First-principles data

At the ωB97M-V//ωB97X-D3(BJ) level, the gas-phase dissociative ionization e⁻ + BMe2(CH2tBu) → BMe2 + CH2tBu⁺ (rearranged) + 2 e⁻ (remark: not checked against measurements) shows a reaction threshold energy from thermochemistry at 0 K of 10.68 eV.
According to r2SCAN, a Zn atom (bonded to 4 O; 2.70 Å from the defect) at interstitial H (charge -1; as H on metal; nearest metals Zn at 1.6 Å, Ga at 1.9 Å, Zn at 2.7 Å, Zn at 3.0 Å and Zn at 3.6 Å) in amorphous-phase InGaZnO4 (remark: such values missed their lab check; a learned potential made the glass; usually not the lowest form at this charge) has a ⁶⁷Zn quadrupole coupling constant (C_Q) of -30.0 MHz and an EFG asymmetry parameter η of 0.83.
According to B2GP-PLYP-D3(BJ)//ωB97X-D3(BJ), bond scission in a free SeO2(OH) molecule to form SeO2 and OH (remark: not checked against measurements) has a bond dissociation energy at 0 K of 0.84 eV.
According to r2SCAN-D4/SMD//B3LYP-D4, the aqueous GeCl2(OH)-OGeH3 + HF2⁻ reaction (Ge–O cleavage, GeO2 cluster model) (associative attack at 1 molar etchant, with 3 more water molecules included explicitly) (remark: this method missed its lab check; the change with temperature is unreliable) has a common logarithm of the transition-state theory (TST) rate per bond per second in 1 molar etchant at 80 °C of 6.7.
At the r2SCAN+rVV10 level, aluminum- and antimony-doped TiO2 anatase (4 Al and 4 Sb in place of titanium in 8 formula units) (energetically most favorable arrangement found, stress-free (P2/c), referred to the ideal anatase cell with a ≤ b) (remark: this method missed its lab check) shows an a-axis soft-mode frequency of 322 cm-1, a soft phonon frequency for polarization along b of 322 cm-1, a soft-mode frequency ω_s in the c direction of 249 cm-1, a Δε_soft/ε_ion along a of 0.14, a soft-mode fraction of the ionic dielectric constant along b of 0.14 and a soft-mode dielectric strength normalised to the sum over all polar phonons (E ∥ c) of 0.11.
According to DD-PBE0 on HSE06 geometries, Cl on C's site next to interstitial O in 4H-SiC in P63mc (4H polytype, charge 0, spin 1/2, on the quasi-cubic site of C, about Cs symmetry, nucleus: Si with 4 C at 1.87 to 1.90 Å and 1 Si at 2.59 Å, 2.59 Å from the atom with the most spin, mean of 2 alike) has a Voronoi atomic spin population ρ of 0.058 electrons.
At the ωB97M-V//ωB97X-D3(BJ) level, the gas-phase dissociation RuFCl3⁻ → RuFCl2⁻ + Cl (remark: not checked against measurements) shows a dissociation energy (T = 0 K) of 3.10 eV.
At the r2SCAN+rVV10 level, the reaction O-H* + Ru(C6H6)(chd) → O-Ru(chd)(C6H6·H)* (Ru(C6H6)(chd) = (benzene)(1,3-cyclohexadiene)ruthenium) on methylated a-SiO2 slab modeling SiOCH, bearing 2.8 Si-CH3 groups and 1.4 OH groups per nm² (simulation cell cross-section 1.45 nm²) (remark: one patch of a glass that a learned potential made; the slab may have a lower form) shows a transition-state Bader charge of the reacting O atom of -1.45 e, a transition-state Bader charge of the reacting H atom of 0.42 e, a transition-state Bader charge of the reacting Ru atom of 0.79 e and a transition-state Bader charge of the reacting C atom of -0.14 e.